When trigonal Ho2CF2 (P-3m1) is calculated with BSE on r²SCAN, the C K-edge linear dichroism is 1.70 Mb and the energy of the first C K-edge peak below the conduction band minimum (BSE) is -2.5 eV.
We ran BSE on r²SCAN on rhombohedral CS14 (R-3m) and found that its C K-edge linear dichroism is 17.60 Mb and its energy of the first C K-edge peak below the conduction band minimum (BSE) is 3.7 eV.